| formula | symmetry | case | theory | lowest plasma energy ħω_p over all polarisations [eV] | reflectance at 633 nm [%] | localised surface plasmon Q factor (−ε_1/ε_2) for 633 nm light | lightness L* | red–green coordinate a* | b* |
|---|---|---|---|---|---|---|---|---|---|
| CaYAu2 | Fm-3m | wavelength: 633, thickness: 10 | DFT-PBE | 5.85 | 45 | 0.45 | 67 | 10 | -4 |